amorphous Ga-Zn-O with Ga:Zn = 5:1, O atom (bonded to 2 Ga and 1 Zn at 1.79 to 1.97 Å) (the higher in coupling of 2 such), pristine structure from quench run 3 / r2SCAN with semicore states (remark: such values missed their lab check; a learned potential made the glass) / ¹⁷O quadrupole coupling constant (C_Q) 5.63 MHz
amorphous In-Ga-O with In:Ga = 1:5, O atom (bonded to 1 In and 3 Ga; to 3 Ga without the defect; 2.93 Å from the defect) at an O vacancy holding two H (charge 0; as two H on metals; the missing O was bonded to 3 Ga; nearest metals Ga at 1.9 Å, Ga at 1.9 Å, Ga at 2.1 Å, Ga at 3.1 Å and Ga at 3.6 Å) / HSE06 on r2SCAN geometries (remark: such values missed their lab check; a learned potential made the glass) / ¹⁷O quadrupole coupling constant (C_Q) 5.23 MHz
amorphous phase of In-Ga-Zn-O with 2:1:3 cation stoichiometry, O atom (bonded to 1 In, 1 Ga and 2 Zn at 1.87 to 2.24 Å), pristine structure from quench run 3 / r2SCAN with semicore states (remark: such values missed their lab check; a learned potential made the glass) / ¹⁷O quadrupole coupling constant (C_Q) -2.87 MHz
amorphous Ga-Zn-O with Ga:Zn = 1:1, O atom (bonded to 2 Ga and 2 Zn at 1.84 to 2.22 Å), pristine structure from quench run 7 / r2SCAN with semicore states (remark: such values missed their lab check; a learned potential made the glass) / ¹⁷O quadrupole coupling constant (C_Q) -4.10 MHz